First-principles data

hydroxylated monoclinic HfO2(001), with 7.6 bridging OH per nm², then modified (OH replaced by Cl: 0.9 per nm²), recoil ejection of HfCl from the surface, 18.21 eV recoil along the outward surface normal applied to HfCl as a unit, bridging ligands included, 5 Hf-O and 1 Cl-Hf surface bonds, Hf 1.80 Å beneath the topmost atom, 1.06 nm² supercell, T = 0 K, single MD trajectory, fragment taken as the kicked atoms with any ligands carried along, less any that detached / r²SCAN molecular dynamics (remark: may be off, as the trajectory didn't conserve energy well) / surface-ward force on the departing fragment at 140.8 fs: -2.02 eV/Å / surface-ward force on the departing fragment at 172.3 fs: -0.13 eV/Å / surface-ward force on the departing fragment at 205.3 fs: 2.46 eV/Å / surface-ward force on the departing fragment at 242.83 fs: 1.48 eV/Å / surface-ward force on the departing fragment at 283.3 fs: -0.38 eV/Å / surface-ward force on the departing fragment at 322.3 fs: -0.24 eV/Å